Simulation summary

Sr₅Ti₄O₁₃ in the Ruddlesden-Popper structure with 4 substitutional Ba on the Sr sublattice per 2-formula-unit cell, lowest arrangement found, stress-free, space group Fmm2, the ideal Ruddlesden-Popper cell's axes a ≤ b, single domain at 0 K and fixed strain / DFT (LDA) (remark: the same calculation in r2SCAN+rVV10 missed its lab check; a very soft mode makes the permittivity uncertain along one axis; functionals disagree on how polar it is; the cell is polar, so this may be a frozen ferroelectric's response) / directionally averaged static relative permittivity εr: 356 / static dielectric constant along a: 510 / zero-frequency dielectric constant for E ∥ b: 510 / c-axis static κ: 50.3
dual cation-doped m-HfO₂ (P21/c) with Al on 3.12% and Sc on 3.12% of cation sites and charge-compensating vacancies on 1.56% of O sites, fully relaxed, single Hf₃₀AlScO₆₃ SQS / r2SCAN+rVV10 / ρ: 9.810 g/cm3 / effective polar-mode frequency: 345 cm^-1
β-Si₃N₄(0001) surface terminated with 6.0 NH₂ and 6.0 NH per nm², band of the symmetric N-H stretch of hydrogen-bonded NH2 bonded to Si (one mode per cell) at the reacting site after the step N-H* + Ru(EtCp)(dmpd) → N-Ru(EtCp)* + Hdmpd (dmpd = 2,4-dimethylpentadienyl), cell covering 1.5 square nanometres / rev-vdW-DF2 (remark: the product may have lower forms) / average length of the stretching bonds: 1.026 angstrom
In-Ga-Zn oxide (amorphous, 1:4:1 metal atomic ratio), Ga atom (neighbours O at 1.82, 1.83, 1.85 and 1.86 Å; nearest metal Ga at 3.05 Å), pristine, quenched model 3 / HSE06 ΔSCF on r2SCAN geometries (remark: not checked against measurements; a learned potential made the glass) / XPS chemical shift ΔEb of the Ga 2p level relative to its mean in the defect-free film: -0.14 eV
In-Ga-Zn oxide (amorphous, 2:1:2 metal atomic ratio), O atom (bonded to 1 In, 1 Ga and 1 Zn; 3.73 Å from the defect) at interstitial H (charge -1; as H on metal; nearest metals Zn at 1.7 Å, Zn at 1.8 Å, In at 3.0 Å, Ga at 3.0 Å and In at 3.2 Å) / DFT (r2SCAN) (remark: such values missed their lab check; a learned potential made the glass; usually not the lowest form at this charge) / ¹⁷O C_Q: 3.77 MHz / quadrupolar asymmetry parameter ηQ: 0.70
aqueous conversion of [Te(C2HO4)(OH)3] (seesaw, singlet, ligand bound by 1 carboxyl O, protonated at carboxyl O) to [Te(C2O4)(OH)2] (seesaw, singlet, ligand bound by 2 carboxyl O), balanced by liquid water; ligand, in any protonation state: oxalate / ωB97M-V/SMD//B3LYP-D4 with no outer waters (remark: not checked against measurements) / standard Gibbs energy change (ΔG°, 25 °C): 2.9 kJ mol⁻¹
Hf₀.₅Zr₀.₅O₂ (polar orthorhombic, No. 29) doped with Sr and Ta on 6.25% and 12.5% of the cation sites respectively, cell and ions relaxed to zero stress, single Hf₁₃Zr₁₃Ta₄Sr₂O₆₄ SQS cell, single-domain state, 1 along the long axis, 3 along P measured from the fluorite phase / DFT (PBEsol) (remark: not checked against measurements) / elastic stiffness constant C11: 323 GPa / elastic stiffness constant C22: 361 GPa / elastic stiffness constant C33: 371 GPa / elastic stiffness constant C23: 129 GPa / elastic stiffness constant C13: 110 GPa / elastic stiffness constant C12: 132 GPa
layered hexagonal Al₀.₆₇Sc₀.₃₃N alloyed with Y (16.7% of the cation sublattice), flat layers imposed, εxx = εyy = -1% referred to the wurtzite phase's (0001) plane, one SQS realization, Al₂₄Sc₁₆Y₈N₄₈ / r2SCAN+rVV10 / volume per cation: 22.95 Å3 / axial ratio c/a: 1.385 / σin-plane, mean (+ tensile, − compressive): -20.0 GPa